compound; symmetry; case; theory; mean density of states in a window of roughly ±0.2 eV centred on E_F [states/eV per atom]; spin polarization near the Fermi level [%]; C11 [GPa]; C12 [GPa]; C13 [GPa]; C33 [GPa]
Pd3Mn2Ge; P-3m1; under 6 GPa pressure; DFT (PBEsol); 0.508; -27.03; 278.8; 164.8; 127.7; 320.0